crystal & case & functional & remark & relative enthalpy at 298 K (vs. separated reactants) [kJ mol⁻¹] \\
\hline
complex of Ti(CH3)Cl2 with CH3Cl produced in the gas-phase abstraction reaction between Ti(CH3)Cl3 and CH3 & spin-1/2 state & ωB97M-V//ωB97X-D3(BJ) & not checked against measurements & -17.9 \\
reactant complex of the gas-phase protolysis Co(Me-amd)2 + HCl → Co(Me-amd)Cl + HMe-amd & quartet; HMe-amd: N,N'-dimethylacetamidine, Me-amd: N,N'-dimethylacetamidinate & PBE0-D3(BJ)//ωB97X-D3(BJ) & not checked against measurements & -43.3 \\
gas-phase adduct of Ni(CH3O)Cl with CH3OH preceding protonolysis to Ni(CH3O)2 and HCl & spin multiplicity 3 & r2SCAN-D4//ωB97X-D3(BJ) & not checked against measurements & -72.4 \\
pre-reactive complex in the gas-phase insertion reaction of Ti(CH3)Cl3 with SiCl2 to give Ti(SiCl3)(CH3)Cl2 & 2S+1 = 1 & PW6B95-D3(BJ)//ωB97X-D3(BJ) & not checked against measurements & -41.1 \\
gas-phase adduct of RhCl(CO)2 with PH3 preceding oxidative addition to form RhH(PH2)Cl(CO)2 & 2S+1 = 1 & ωB97M-V//ωB97X-D3(BJ) & not checked against measurements & -142.8 \\
reactant complex of the gas-phase ligand exchange TaCp(CO)4 + Al(CH3)3 → Ta(CH3)(CO)4 + Al(CH3)2Cp & 2S+1 = 1 & PW6B95-D3(BJ)//ωB97X-D3(BJ) & not checked against measurements & -35.0 \\
reactant complex of the gas-phase abstraction Co(acac)2 + CH3 → Co(CH3C(O)CHC(CH2)O)(acac) + CH4 & quintet; acac: acetylacetonate & PBE0-D3(BJ)//ωB97X-D3(BJ) & not checked against measurements & -5.6 \\
intermediate complex in the ligand exchange CoCl2 + Zn(C2H5)2 → Co(C2H5)Cl + Zn(C2H5)Cl in the gas phase & quartet, with both the old and the new bonds & ωB97M-V//ωB97X-D3(BJ) & not checked against measurements & -86.5 \\
an intermediate of the gas-phase reaction Zr(N(CH3)2)4 + Si(NH2)4 → Zr(N(CH3)2)3(NH2) + Si(NH2)3(N(CH3)2) & singlet, with both the old and the new bonds; second reactant: a molecular model of an amino group; surface modeled: silicon nitride & PBE0-D3(BJ)//ωB97X-D3(BJ) & not checked against measurements & -64.0 \\
reactant complex of the gas-phase oxidative addition Rh(Me-amd)(CO) + HF → RhH(Me-amd)F(CO) & singlet; Me-amd: N,N'-dimethylacetamidinate & PBE0-D3(BJ)//ωB97X-D3(BJ) & not checked against measurements & -41.4 \\
the product complex of the gas-phase protolysis Ti(N(CH3)2)3Cp + HCOOH → Ti(N(CH3)2)2(HCOO)Cp + HN(CH3)2 & singlet & PBE0-D3(BJ)//ωB97X-D3(BJ) & not checked against measurements & -102.2 \\
reactant complex of the gas-phase reaction MoH2Cp2 + Si(OH)3(Si(OH)3) → MoH(Si(OH)3)Cp2 + SiH(OH)3 & singlet; second reactant: a molecular model of an oxygen vacancy, which is an Si-Si bond; surface modeled: silica & PW6B95-D3(BJ)//ωB97X-D3(BJ) & not checked against measurements & -50.7 \\
product complex (PC) for CuCl + HBr → CuBr + HCl (protolysis, gas phase) & 2S+1 = 1 & r2SCAN-D4//ωB97X-D3(BJ) & not checked against measurements & -116.8 \\
complex of RhF5 with GeH3F produced in the gas-phase abstraction reaction between RhF6 and GeH3 & spin multiplicity 3 & r2SCAN-D4//ωB97X-D3(BJ) & not checked against measurements & -377.6 \\
the reactant complex of the gas-phase protolysis Zr(N(CH3)2)4 + HCOOH → Zr(N(CH3)2)3(HCOO) + HN(CH3)2 & singlet & PBE0-D3(BJ)//ωB97X-D3(BJ) & not checked against measurements & -49.5 \\
reactant complex of the gas-phase abstraction Rh(EtCp)(chd) + OH → Rh(cyclo[C(CHCH3)CHCHCHCH])(chd) + H2O & doublet; chd: 1,3-cyclohexadiene & PW6B95-D3(BJ)//ωB97X-D3(BJ) & not checked against measurements & -144.4 \\
entrance-channel complex of the gas-phase Co(CH2CHCH2)(CO)3 + AlH(CH3)2 → CoH(CO)3 + Al(CH2CHCH2)(CH3)2 exchange reaction & 2S+1 = 1 & r2SCAN-D4//ωB97X-D3(BJ) & not checked against measurements & -28.3 \\
the product complex of the gas-phase ligand exchange WH2Cp2 + TiCl4 → WHCp2Cl + TiHCl3 & singlet & r2SCAN-D4//ωB97X-D3(BJ) & not checked against measurements & 51.7 \\
gas-phase adduct of Rh(NH2)Cl2 with NH3 preceding protonolysis to Rh(NH2)2Cl and HCl & spin multiplicity 3 & PW6B95-D3(BJ)//ωB97X-D3(BJ) & not checked against measurements & -149.2 \\
the reactant complex of the gas-phase abstraction Ru(acac)2(CO)2 + CH3 → Ru(CH3C(O)CHC(CH2)O)(acac)(CO)2 + CH4 & doublet; acac: acetylacetonate & ωB97M-V//ωB97X-D3(BJ) & not checked against measurements & -7.3 \\
reactant complex of the gas-phase silylation Cu(iPr-amd) + SiHCl3 → Cu(SiCl3) + HiPr-amd & singlet; HiPr-amd: N,N'-diisopropylacetamidine, iPr-amd: N,N'-diisopropylacetamidinate & PW6B95-D3(BJ)//ωB97X-D3(BJ) & not checked against measurements & -85.1 \\
prereactive complex in the gas-phase abstraction reaction of CrO2Cl2 with CH3 forming CrO2Cl and CH3Cl & spin-1/2 state & r2SCAN-D4//ωB97X-D3(BJ) & not checked against measurements & -2.2 \\
product complex (PC) for WH(O)2Cl + H2 → WH2(O)2 + HCl (protolysis, gas phase) & 2S+1 = 1 & ωB97M-V//ωB97X-D3(BJ) & not checked against measurements & 110.1 \\
intermediate complex in the ligand exchange TaH2I3 + BH3 → TaH3I2 + BH2I in the gas phase & in the singlet state, with the new bonds and those yet to be cleaved & PW6B95-D3(BJ)//ωB97X-D3(BJ) & not checked against measurements & -113.8 \\
intermediate complex in the ligand exchange Rh(CH3)F5 + Al(CH3)3 → Rh(CH3)2F4 + Al(CH3)2F in the gas phase & quartet, whose only reacting bonds are the old Al-C and the new Al-F, off the path & r2SCAN-D4//ωB97X-D3(BJ) & not checked against measurements; a species has a lower, rearranged form; a species is a high-lying quartet, not what would really form & -388.0 \\
the reactant complex of the gas-phase protolysis SiH2(N(CH3)2)(OH) + H2O → SiH(N(CH3)2)(OH)2 + H2 & singlet & ωB97M-V//ωB97X-D3(BJ) & not checked against measurements & -27.2 \\
gas-phase adduct of Ta(OH)2Br3 with H2O preceding protonolysis to Ta(OH)3Br2 and HBr & 2S+1 = 1 & ωB97M-V//ωB97X-D3(BJ) & not checked against measurements & -76.1 \\
gas-phase adduct of WO(OH)2F2 with H2O preceding protonolysis to WO(OH)3F and HF & 2S+1 = 1 & PBE0-D3(BJ)//ωB97X-D3(BJ) & not checked against measurements & -56.8 \\
pre-reactive complex in the gas-phase reaction of NbI5 with (CH3)2NNH2 forming Nb(CH3N(CH3)NH)I4 and HI & 2S+1 = 1 & PBE0-D3(BJ)//ωB97X-D3(BJ) & not checked against measurements & -87.5 \\
intermediate complex in the ligand exchange TaCl5 + In(CH3)3 → Ta(CH3)Cl4 + In(CH3)2Cl in the gas phase & on the singlet surface but off the reaction path, with the old bonds as well as the new & r2SCAN-D4//ωB97X-D3(BJ) & not checked against measurements & -64.4 \\
the product complex of the gas-phase silylation Ta(CH3O)5 + SiH4 → Ta(CH3O)4(SiH3) + CH3OH & singlet & ωB97M-V//ωB97X-D3(BJ) & not checked against measurements & 76.1 \\
the reactant complex of the gas-phase ligand exchange NbI5 + Al(C2H5)3 → Nb(C2H5)I4 + Al(C2H5)2I & singlet & r2SCAN-D4//ωB97X-D3(BJ) & not checked against measurements & -29.7 \\